crystal, symmetry, system, theory, remark, result
CrAg₂O₂, P3̄m1, magnetic moments in a 120° spiral, DFT-LDA, doubtful, energy relative to the ferromagnetically initialized state 15.38 meV per Cr atom
CaLaNi4As4, P4/mmm, -, DFT-LDA, doubtful: it includes the strain energy of another functional's geometry, E_f -0.8 eV atom⁻¹
V₂MgO₅, Cmcm, +3.38% shear deformation between [001] and [100], LAK, -, total magnetic moment per atom 0.2 Bohr magnetons per atom
MnK₂GeF₆, R3̄, under biaxial strain of +1% in the (0001) plane, DFT (PBEsol), -, calculated VBM–CBM gap 1.9 eV
Ni₅Co₃Si₄, P3m1, constrained to the Co₃Ni₅Ge₄ lattice, DFT (PBEsol), doubtful, total magnetic moment per atom 0.0 Bohr magnetons per atom
MoTiZr₂N₄, P2/m, +3% biaxial (100) strain at constant perpendicular cell length, DFT (PBEsol), -, electronic DOS in a window of about ±0.2 eV centered on the Fermi energy 0.362 states/eV per atom; strain-induced change in total energy 35.93 meV per atom; avg. in-plane stress (+ = tension) 17.26 GPa
MoZr₃C₄, I4/mmm, -, DFT (PBEsol), -, volume 12 Å3/atom
Al₈Cu₃Ti, C222, at 12 GPa, r2SCAN meta-GGA, -, electronic DOS in a window of about ±0.4 eV centered on the Fermi energy 0.344 states/eV per atom
Sn3Pb3S2Te4, Pm, "+1% uniaxial strain along [100], other dimensions held", N12, -, strain-induced change in total energy 0.382 meV per atom; uniaxial stress σ (positive in tension) 0.524 GPa
SnPb₃SeSTe₂, Cm, -, r²SCAN+rVV10, doubtful: it includes the strain energy of another functional's geometry, relative energy vs. the Pm ordering with 40% heteroatomic pairs -2.959 meV per atom
In₂CuAg, P6̄m2, constrained to the PdCuIn₂ lattice, HISS, -, electronic DOS in a window of about ±0.2 eV centered on the Fermi energy 0.226 states/eV per atom; mean Fermi speed 12.72 10⁵ m/s
MgSnF₆ (magnesium hexafluorostannate), P312, -, WC, -, electron effective mass m* 0.62 m_e